Computed values

hybrid DFT (HSE06) run on ScCu6O8 (space group Fm-3m) finished: mean density of states in a window of roughly ±0.4 eV centred on E_F = 0.322 states/eV per atom
DFT (PBEsol) run on ScAuAg, slab cut parallel to the (110) plane, ~7 Å thick finished: mean density of states in a window of roughly ±0.2 eV centred on E_F = 0.719 states/eV per atom
hybrid DFT (HSE06) run on Na2TcI6 (space group R-3), free-standing 2D crystal, 3-layer-thick film finished: electron work function = 6.2 eV
rVV10 run on WMoS3Te (space group R3m), Bi substituting for Te, 1 in 4 (remark: doubtful: the moment doesn't fit the electron count, so bands are partly filled on this k-mesh) finished: total spin magnetic moment of the cell = 0.623 Bohr magnetons, maximum local spin moment = 0.092 Bohr magnetons
optB88-vdW run on SrMg2SnSi (space group I4mm), Ge substituting for Sn, 1 in 5 finished: mean density of states in a window of roughly ±0.4 eV centred on E_F = 0.287 states/eV per atom
hybrid DFT (HSE06) run on ilmenite-type CoMnO3, neutral native Mn interstitial, supercell size: 40 atoms finished: calculated largest E_g near the Fermi energy = 1.158 eV, calculated energy gap between occupied and unoccupied states = 1.158 eV, total spin magnetic moment of the cell = 3 Bohr magnetons, maximum local spin moment = 3.891 Bohr magnetons
DFT-LDA run on CrMoAs2 (space group Pmc21), (010) slab, t_film = 18.7 Å finished: mean density of states in a window of roughly ±0.2 eV centred on E_F = 0.965 states/eV per atom
DFT (r2SCAN) run on In5GaP6 (space group P2), substitutional As impurity at the P site (next to 1 Ga and 3 In), substitution level 1/12 finished: calculated largest E_g near the Fermi energy = 1.060 eV, calculated energy gap between occupied and unoccupied states = 1.060 eV
vdW-DF-cx run on Pd3AuSn2Sb6 (space group R-3), neutral native Pd interstitial, supercell size: 24 atoms finished: mean density of states in a window of roughly ±0.4 eV centred on E_F = 0.420 states/eV per atom
DFT (PBEsol) run on Au6CuIn2 (space group P42/mnm), (100) slab, t_film = 8.8 Å finished: electron work function = 4.5 eV
PET-MAD-S 1.6 (machine-learned potential) run on MoPd12 (space group Im-3), neutral Pd vacancy, 26-atom cell, Pd-rich finished: defect formation enthalpy ΔH_f = 1.5 eV
DFT (r2SCAN) run on Cd2HgS3 (space group Cmc21), (010) slab, t_film = 10.8 Å finished: VBM depth below vacuum = 6.0 eV